compound	symmetry	case	theory	remark	result	lab value
NiPdZn2	Pmmm	Au at the Pd position (AuPd), substituted fraction x = 1/8	AM05	doubtful: it includes the strain energy of another functional's geometry	substitution energy E_sub 0.71 eV	-
wurtzite cadmium telluride	P63mc	(10-10)-oriented surface, 8.1 Å thick layer	r2SCAN+D4	-	electron affinity χ 3.72 eV	CdTe (F-43m): electron affinity = 4.28 eV (p-type)
ScZn2	I41/amd	-	DFT (LDA)	doubtful: it includes the strain energy of another functional's geometry	heat of formation -0.25 eV/atom	-
CuSnO2	P4mm	sheet, 1 layer	revPBE+D3(BJ)	-	D(E) averaged from about 0.2 eV below to about 0.2 eV above EF 0.240 states/eV per atom	-
CdCs2O6Se2	R-3m	Zn at the Cd position (ZnCd), substituted fraction x = 1/4	PW91	doubtful: it includes the strain energy of another functional's geometry	substitution energy E_sub 0.01 eV	-
wurtzite aluminum arsenide	-	(11-20)-oriented surface, 8.1 Å thick layer	DFT-PBEsol	-	electron affinity χ 3.92 eV	AlAs (F-43m): electron affinity = 3.5 eV (approximate value)
CuPtSn2	Pnnm	-	MACE-MPA-0 (machine-learned potential)	-	lowest ω_opt(Γ) (< 0 if imaginary) 43.62 cm⁻¹	-
BC5Li	Amm2	(010)-oriented surface, 7.6 Å thick layer	PBEsol+D3(BJ)	-	E_vac − E_VBM 5.10 eV	-